{"formula": "aqueous cleavage of the Si-O bond of Si(OSiH3)2(OH)-OSiH3 (a cluster model of SiO2) by water (helped by NH4⁺)", "case": "3 further explicit waters, etchant at 1 mol/L, associative path", "xc": "ωB97M-V/SMD//B3LYP-D4", "remark": "this method missed its lab check", "reactant complex (RC) electronic energy relative to infinitely separated reactants [kJ/mol]": -42.4, "Eel(TS1) − Eel(separated reactants) for Si–O bond formation with 2 H transfers [kJ/mol]": 14.0, "electronic energy of adduct IM1 with respect to the separated reactants [kJ/mol]": 2.2, "electronic energy ΔE of the second TS (transfer of H) measured from the separated reactants [kJ/mol]": 6.1, "electronic energy of the second intermediate (adduct) relative to the isolated reactants [kJ/mol]": -4.3, "electronic energy of TS3 (Si-O bond cleavage) relative to the separated reactants [kJ/mol]": -2.8}
{"formula": "F⁻ attack on Si(OH)3-CH(SiH3)2 (a cluster representing SiC or SiCO) with Si–C cleavage in water", "case": "3 further explicit waters, etchant at 1 mol/L, associative path", "xc": "ωB97M-V/SMD//B3LYP-D4", "remark": "this method missed its lab check", "reactant complex (RC) electronic energy relative to infinitely separated reactants [kJ/mol]": -62.4, "electronic energy of the first transition state (Si-F bond formation) relative to the separated reactants [kJ/mol]": -36.0, "Eel(adduct intermediate) − Eel(separated reactants) [kJ/mol]": -48.1, "E_elec(TS2, Si–C breaking and H transfer) − E_elec(separated reactants) [kJ/mol]": 37.9, "ΔE_elec of the product complex vs. separated reactants [kJ/mol]": -116.7}
{"formula": "aqueous-phase hydrolysis of the Si-O linkage by H3O⁺ in the Si(OH)3-OSiH3 cluster representing SiO2", "case": "3 further explicit waters, etchant at 1 mol/L, associative path", "xc": "ωB97M-V/SMD//B3LYP-D4", "remark": "this method missed its lab check; probably too high, as the hydronium must stay beside the bond", "reactant complex (RC) electronic energy relative to infinitely separated reactants [kJ/mol]": -39.8, "ΔE_elec of TS1 (Si–O formation, H transfer) vs. separated reactants [kJ/mol]": 14.5, "Eel(adduct intermediate) − Eel(separated reactants) [kJ/mol]": 12.9, "E_elec(TS2, Si–O breaking and H transfer) − E_elec(separated reactants) [kJ/mol]": 20.7, "ΔE_elec of the product complex vs. separated reactants [kJ/mol]": -21.6}
{"formula": "aqueous-phase hydrolysis of the Y-O linkage by H3O⁺ in the Y(OH)F(H2O)-OY(OH)2(H2O) cluster representing Y2O3", "case": "3 further explicit waters, etchant at 1 mol/L, hydrolysis", "xc": "ωB97M-V/SMD//B3LYP-D4", "remark": "this method missed its lab check; includes the metal's uptake of water; the metal may hold too few waters; forms with a further bridge, which can be much lower, were left out", "reactant complex (RC) electronic energy relative to infinitely separated reactants [kJ/mol]": -197.9, "TS electronic energy relative to free reactants (Y-O bond breaking) [kJ/mol]": -166.9, "ΔE_elec of the product complex vs. separated reactants [kJ/mol]": -171.4}
{"formula": "aqueous cleavage of the Ga-O bond of Ga(OH)2(H2O)-OIn(OH)2(H2O) (a cluster model of an oxide of In, Ga, Zn or Sn, such as IGZO or ITO) by HF2⁻", "case": "3 further explicit waters, etchant at 1 mol/L, a path on which the metal first binds the new group", "xc": "ωB97M-V/SMD//B3LYP-D4", "remark": "this method missed its lab check; includes the metal's uptake of water; the metal may hold too few waters; forms with a further bridge, which can be much lower, were left out", "reactant complex (RC) electronic energy relative to infinitely separated reactants [kJ/mol]": -137.5, "electronic energy of the first transition state (Ga-F bond formation) relative to the separated reactants [kJ/mol]": -119.9, "electronic energy of intermediate I1 (bond retained, non-aqua ligand newly attached to the metal) measured from the separated-reactant limit [kJ/mol]": -123.1, "electronic energy change from the separated reactants to the second transition state, in which a new Ga–F bond is formed [kJ/mol]": -119.2, "electronic energy of the second reaction intermediate referenced to the free reactants (before bond cleavage, metal bearing a new non-water ligand) [kJ/mol]": -138.2, "ΔE_elec of the product complex vs. separated reactants [kJ/mol]": -107.7}
{"formula": "the aqueous cleavage of the Ge-H bond of Ge(OH)3-H by HF", "case": "3 further explicit waters, etchant at 1 mol/L, associative path", "xc": "ωB97M-V/SMD//B3LYP-D4", "remark": "this method missed its lab check", "reactant complex (RC) electronic energy relative to infinitely separated reactants [kJ/mol]": -38.1, "Eel(TS1) − Eel(separated reactants) for Ge–F bond formation with 2 H transfers [kJ/mol]": -14.3, "Eel(adduct intermediate) − Eel(separated reactants) [kJ/mol]": -25.0, "E_elec of the Ge–H cleavage/H-transfer transition state TS2 relative to the sum of the isolated reactant energies [kJ/mol]": 66.9, "ΔE_elec of the product complex vs. separated reactants [kJ/mol]": -44.9}
{"formula": "Si–O bond cleavage in Si(OH)3-OSi(OSiH3)3 (a cluster model of SiO2) by HF in aqueous solution", "case": "3 further explicit waters, etchant at 1 mol/L, associative path", "xc": "ωB97M-V/SMD//B3LYP-D4", "remark": "this method missed its lab check", "reactant complex (RC) electronic energy relative to infinitely separated reactants [kJ/mol]": -36.2, "Eel(TS1) − Eel(separated reactants) for Si–F bond formation with 3 H transfers [kJ/mol]": -6.1, "electronic energy of adduct IM1 with respect to the separated reactants [kJ/mol]": -61.2, "electronic energy ΔE of the second TS (transfer of H) measured from the separated reactants [kJ/mol]": -49.5, "electronic energy of the second intermediate (adduct) relative to the isolated reactants [kJ/mol]": -49.0, "electronic energy of TS3 (Si–O bond cleavage and H transfer) relative to separated reactants [kJ/mol]": -29.7}
{"formula": "aqueous cleavage of the P-O bond of PO(OH)2-OPO(OH)2 (a cluster model of phosphosilicate glass) by HF with H3O⁺", "case": "3 further explicit waters, etchant at 1 mol/L, its parts already together, associative path", "xc": "ωB97M-V/SMD//B3LYP-D4", "remark": "this method missed its lab check", "reactant complex (RC) electronic energy relative to infinitely separated reactants [kJ/mol]": -89.5, "Eel(TS1) − Eel(separated reactants) for P–F bond formation with 3 H transfers [kJ/mol]": -8.4, "electronic energy of adduct IM1 with respect to the separated reactants [kJ/mol]": -33.9, "electronic energy ΔE of the second TS (transfer of H) measured from the separated reactants [kJ/mol]": -37.1, "electronic energy of the second intermediate (adduct) relative to the isolated reactants [kJ/mol]": -65.3, "electronic energy of TS3 (P–O bond cleavage and H transfer) relative to separated reactants [kJ/mol]": -50.8}
{"formula": "the aqueous cleavage of the B-O bond of B(OH)2-OSi(OH)3 (a cluster model of borosilicate glass) by HF with H3PO4", "case": "3 further explicit waters, etchant at 1 mol/L, its parts already together, associative path", "xc": "ωB97M-V/SMD//B3LYP-D4", "remark": "this method missed its lab check", "reactant complex (RC) electronic energy relative to infinitely separated reactants [kJ/mol]": -44.3, "electronic energy of the first transition state (B-F bond formation) relative to the separated reactants [kJ/mol]": -28.0, "electronic energy of adduct IM1 with respect to the separated reactants [kJ/mol]": -50.7, "electronic energy ΔE of the second TS (transfer of H) measured from the separated reactants [kJ/mol]": -36.5, "electronic energy of the second intermediate (adduct) relative to the isolated reactants [kJ/mol]": -42.8, "electronic energy of TS3 (B-O bond cleavage) relative to the separated reactants [kJ/mol]": -30.5}
{"formula": "the aqueous cleavage of the Si-Si bond of Si(OSiH3)3-SiH3 (a cluster model of silicon under its native oxide) by HF2⁻", "case": "3 further explicit waters, etchant at 1 mol/L, associative path", "xc": "ωB97M-V/SMD//B3LYP-D4", "remark": "this method missed its lab check", "reactant complex (RC) electronic energy relative to infinitely separated reactants [kJ/mol]": -26.0, "electronic energy of the first transition state (Si-F bond formation) relative to the separated reactants [kJ/mol]": -26.6, "electronic energy of adduct IM1 with respect to the separated reactants [kJ/mol]": -38.1, "electronic energy at the second saddle point (breaking Si···Si bond) with the separated reactants taken as zero [kJ/mol]": -2.3, "electronic energy of the post-cleavage intermediate Int2 (new ligand on the central atom) relative to the separated-reactant asymptote [kJ/mol]": -15.2, "electronic energy of the third transition state (2 hydrogen transfers) with respect to the isolated reactants [kJ/mol]": -5.4}
{"formula": "aqueous reaction of HF with Si(OH)F2–NHSiH3 (a molecular model of silicon nitride) to cleave the Si–N linkage", "case": "3 further explicit waters, etchant at 1 mol/L, associative path", "xc": "ωB97M-V/SMD//B3LYP-D4", "remark": "this method missed its lab check", "reactant complex (RC) electronic energy relative to infinitely separated reactants [kJ/mol]": -32.0, "Eel(TS1) − Eel(separated reactants) for Si–F bond formation with 2 H transfers [kJ/mol]": -21.9, "electronic energy of adduct IM1 with respect to the separated reactants [kJ/mol]": -59.7, "electronic energy ΔE of the second TS (transfer of H) measured from the separated reactants [kJ/mol]": -49.8, "electronic energy of the second intermediate (adduct) relative to the isolated reactants [kJ/mol]": -85.6, "ΔE_elec of the product complex vs. separated reactants [kJ/mol]": -115.0}
{"formula": "the aqueous cleavage of the Si-Si bond of Si(SiH3)2(OH)-SiH3 (a cluster model of silicon) by water", "case": "no further explicit waters, etchant at 1 mol/L, direct path with no adduct", "xc": "ωB97M-V/SMD//B3LYP-D4", "remark": "this method missed its lab check; a structure keeps a stray imaginary mode", "reactant complex (RC) electronic energy relative to infinitely separated reactants [kJ/mol]": -20.7}
{"formula": "reaction SiH2(SiH3)-SiH3 + H2O (Si-Si cleavage, aqueous, Si cluster model)", "case": "3 further explicit waters, in pure water, direct path with no adduct", "xc": "ωB97M-V/SMD//B3LYP-D4", "remark": "this method missed its lab check", "reactant complex (RC) electronic energy relative to infinitely separated reactants [kJ/mol]": -18.6, "electronic energy of the transition state relative to the separated reactants (Si-O forms, Si-Si breaks and 4 H transfers) [kJ/mol]": 96.7, "ΔE_elec of the product complex vs. separated reactants [kJ/mol]": -79.6}
{"formula": "the aqueous cleavage of the Si-C bond of SiF3-CH3 (a cluster model of a low-k organosilicate) by F⁻", "case": "3 further explicit waters, etchant at 1 mol/L, associative path", "xc": "ωB97M-V/SMD//B3LYP-D4", "remark": "this method missed its lab check", "reactant complex (RC) electronic energy relative to infinitely separated reactants [kJ/mol]": -18.2, "electronic energy of the first transition state relative to the separated reactants (Si-F forms and Si-O forms) [kJ/mol]": 26.6, "Eel(adduct intermediate) − Eel(separated reactants) [kJ/mol]": -57.3, "E_elec(TS2, Si–C breaking and H transfer) − E_elec(separated reactants) [kJ/mol]": 55.7, "ΔE_elec of the product complex vs. separated reactants [kJ/mol]": -167.4}
{"formula": "Si–Si bond-breaking reaction between liquid water and an edge Si(OH)2-Si unit of the H-saturated Si10 cage representing a silicon (100) facet", "case": "3 further explicit waters, in pure water, direct path with no adduct", "xc": "ωB97M-V/SMD//B3LYP-D4", "remark": "this method missed its lab check", "reactant complex (RC) electronic energy relative to infinitely separated reactants [kJ/mol]": -43.4, "electronic energy of the first transition state relative to the separated reactants (Si-O forms, Si-Si breaks and H transfer) [kJ/mol]": 25.3, "electronic energy of the intermediate (bond cleaved, new group on the center) relative to the separated reactants [kJ/mol]": 3.8, "electronic energy of the second saddle point (2 H transferred) relative to the separated-reactant asymptote [kJ/mol]": 24.5, "ΔE_elec of the product complex vs. separated reactants [kJ/mol]": -122.5}
{"formula": "the aqueous cleavage of the Si-F bond of Si(OSiH3)3-F (a cluster model of fluorinated SiO2) by NH3", "case": "3 further explicit waters, etchant at 1 mol/L, associative path", "xc": "ωB97M-V/SMD//B3LYP-D4", "remark": "this method missed its lab check", "reactant complex (RC) electronic energy relative to infinitely separated reactants [kJ/mol]": -33.5, "electronic energy of the first transition state (Si-N bond formation) relative to the separated reactants [kJ/mol]": -13.7, "Eel(adduct intermediate) − Eel(separated reactants) [kJ/mol]": -53.2, "electronic energy of the second transition state (Si–F bond breaking) with respect to the isolated reactants [kJ/mol]": 6.3, "ΔE_elec of the product complex vs. separated reactants [kJ/mol]": -14.0}
{"formula": "the aqueous cleavage of the Si-N bond of Si(OH)3-NH2 (a cluster model of silicon nitride) by F⁻", "case": "4 further explicit waters, etchant at 1 mol/L, associative path", "xc": "ωB97M-V/SMD//B3LYP-D4", "remark": "this method missed its lab check", "reactant complex (RC) electronic energy relative to infinitely separated reactants [kJ/mol]": -60.5, "electronic energy of the first transition state (Si-F bond formation) relative to the separated reactants [kJ/mol]": -33.6, "electronic energy of adduct IM1 with respect to the separated reactants [kJ/mol]": -55.3, "electronic energy ΔE of the second TS (transfer of H) measured from the separated reactants [kJ/mol]": -32.4, "electronic energy of the second intermediate (adduct) relative to the isolated reactants [kJ/mol]": -57.6, "electronic energy change from the separated reactants to transition state 3 (hydrogen transfer) [kJ/mol]": -50.3}
{"formula": "Si-O cleavage by aqueous acetic acid in a Si(OH)3-OSi(OH)3 cluster representing SiO2", "case": "3 further explicit waters, etchant at 1 mol/L, associative path", "xc": "ωB97M-V/SMD//B3LYP-D4", "remark": "this method missed its lab check", "reactant complex (RC) electronic energy relative to infinitely separated reactants [kJ/mol]": -63.3, "electronic energy of the first transition state (Si-O bond formation) relative to the separated reactants [kJ/mol]": -17.1, "electronic energy of adduct IM1 with respect to the separated reactants [kJ/mol]": -22.8, "electronic energy ΔE of the second TS (transfer of H) measured from the separated reactants [kJ/mol]": -3.3, "electronic energy of the second intermediate (adduct) relative to the isolated reactants [kJ/mol]": -11.0, "electronic energy of TS3 (Si-O bond cleavage) relative to the separated reactants [kJ/mol]": 1.9}
{"formula": "oxidative attack by aqueous H2O2 on the Ge–H bond of the Ge model cluster Ge(GeH3)2(OH)-H", "case": "3 further explicit waters, etchant at 1 mol/L, one-step oxidation", "xc": "ωB97M-V/SMD//B3LYP-D4", "remark": "this method missed its lab check", "reactant complex (RC) electronic energy relative to infinitely separated reactants [kJ/mol]": -37.1, "ΔE_elec of the product complex vs. separated reactants [kJ/mol]": -427.5}
{"formula": "the aqueous cleavage of the Ge-Cl bond of Ge(OH)3-Cl by acid hydrolysis with H3O⁺", "case": "3 further explicit waters, etchant at 1 mol/L, associative path", "xc": "ωB97M-V/SMD//B3LYP-D4", "remark": "this method missed its lab check; probably too high, as the hydronium must stay beside the bond", "reactant complex (RC) electronic energy relative to infinitely separated reactants [kJ/mol]": -39.7, "electronic energy of the first transition state (Ge-O bond formation) relative to the separated reactants [kJ/mol]": -25.6, "electronic energy of adduct IM1 with respect to the separated reactants [kJ/mol]": -39.2, "electronic energy of the second saddle point (2 H transferred) relative to the separated-reactant asymptote [kJ/mol]": -0.5, "electronic energy of the second intermediate (adduct) relative to the isolated reactants [kJ/mol]": -8.2, "electronic energy of TS3 (Ge-Cl bond cleavage) relative to the separated reactants [kJ/mol]": 1.4}
{"formula": "aqueous cleavage of the In-O bond of In(OH)2(H2O)-OSn(OH)3 (a cluster model of an oxide of In, Ga, Zn or Sn, such as IGZO or ITO) by H3PO4", "case": "3 further explicit waters, etchant at 1 mol/L, a path on which the metal first binds the new group", "xc": "ωB97M-V/SMD//B3LYP-D4", "remark": "this method missed its lab check; includes the metal's uptake of water; the metal may hold too few waters; forms with a further bridge, which can be much lower, were left out", "reactant complex (RC) electronic energy relative to infinitely separated reactants [kJ/mol]": -173.8, "electronic energy of the first transition state (In-O bond formation) relative to the separated reactants [kJ/mol]": -177.2, "electronic energy of the intermediate (bond intact, new non-water ligand on the metal) relative to separated reactants [kJ/mol]": -226.3, "electronic energy of the second transition state (In–O bond breaking) with respect to the isolated reactants [kJ/mol]": -186.5, "ΔE_elec of the product complex vs. separated reactants [kJ/mol]": -189.4}
{"formula": "H2SO4-assisted hydrolysis of the Si–O bond in the SiO2 cluster model Si(OH)3-OSiH3 in aqueous solution", "case": "3 further explicit waters, etchant at 1 mol/L, its parts already together, associative path", "xc": "ωB97M-V/SMD//B3LYP-D4", "remark": "this method missed its lab check", "reactant complex (RC) electronic energy relative to infinitely separated reactants [kJ/mol]": -52.3, "ΔE_elec of TS1 (Si–O formation, H transfer) vs. separated reactants [kJ/mol]": 6.9, "electronic energy of adduct IM1 with respect to the separated reactants [kJ/mol]": 0.7, "electronic energy ΔE of the second TS (transfer of H) measured from the separated reactants [kJ/mol]": 14.2, "electronic energy of the second intermediate (adduct) relative to the isolated reactants [kJ/mol]": 7.0, "electronic energy of TS3 (Si-O bond cleavage) relative to the separated reactants [kJ/mol]": 7.7}
{"formula": "aqueous-phase reaction of F⁻ with Si(SiH3)F2-SiH3 (Si cluster model) that breaks the Si-Si bond", "case": "3 further explicit waters, etchant at 1 mol/L, associative path", "xc": "ωB97M-V/SMD//B3LYP-D4", "remark": "this method missed its lab check", "reactant complex (RC) electronic energy relative to infinitely separated reactants [kJ/mol]": -36.8, "electronic energy of adduct IM1 with respect to the separated reactants [kJ/mol]": -80.2, "electronic energy of the post-cleavage intermediate Int2 (new ligand on the central atom) relative to the separated-reactant asymptote [kJ/mol]": -20.9, "electronic energy of the third transition state relative to the separated reactants (Si-O forms and H transfer) [kJ/mol]": -17.9, "ΔE_elec of the product complex vs. separated reactants [kJ/mol]": -197.5}
{"formula": "aqueous cleavage of the Si-C bond of Si(OH)3-CH2NH2 (a cluster model of a low-k film, as made or after a plasma) by OH⁻", "case": "3 further explicit waters, etchant at 1 mol/L, associative path", "xc": "ωB97M-V/SMD//B3LYP-D4", "remark": "this method missed its lab check", "reactant complex (RC) electronic energy relative to infinitely separated reactants [kJ/mol]": -93.6, "electronic energy of the first transition state (Si-O bond formation) relative to the separated reactants [kJ/mol]": -14.7, "Eel(adduct intermediate) − Eel(separated reactants) [kJ/mol]": -35.7, "E_elec(TS2, Si–C breaking and H transfer) − E_elec(separated reactants) [kJ/mol]": 14.1, "ΔE_elec of the product complex vs. separated reactants [kJ/mol]": -191.5}